Within GGA-PBE, Pt8GeSi7 (Cm) is found to have a unit-cell parameter a of 12.07 Å, a cell parameter along the b axis of 7.291 Å, a lattice constant c of 5.677 Å, a ρ_calc of 12.17 g cm⁻³, an average nearest-neighbour interatomic distance of 2.448 Å and a β (conventional cell) of 90.11 °.

tetragonal Fe-Co-Pt compound Fe5Co3Pt2 (No. 123) (-2% isotropic strain within the (001) plane) was studied in PW91, where its density of states within about 0.2 eV of the Fermi energy equals 0.706 states/eV per atom, its spin polarisation in the vicinity of the Fermi level equals -54.67 % and its max. atomic spin moment ms equals 2.978 μB.

Within r²SCAN+D4, rhombohedral K3SI (No. 146) is found to have a Debye characteristic temperature from elastic data of 151.7 K.

rhombohedral titanium gallium oxide (TiGa3O6) (No. 146) (same cell size and shape as TiIn3O6) was studied in GGA-PBE, where its average nearest-neighbour interatomic distance equals 1.945 Å and its average distance from the Ga site to its 6 nearest neighbors equals 2.185 Å.

Within PBE+D3(BJ), 2H-WSe2 (+1.2% isotropic strain within the (0001) plane) is found to have an ε(0) of 13.4. In the lab, unstrained WSe2 (P63/mmc) shows a static permittivity of 16 (in the basal plane).

ZnSnO2 (P4mm) was studied in PBE+D3(BJ), where its mean atomic volume equals 16.8 Å³ per atom.

Within PBE+U, tetragonal potassium magnesium nickel fluoride (K2MgNiF6) (No. 123) is found to have a unit-cell parameter a of 4.055 Å and a lattice constant c of 8.104 Å.

Within GGA-PBEsol, a sheet of ScVTe10 is found to have a magnetization M of 0.06 μB/atom.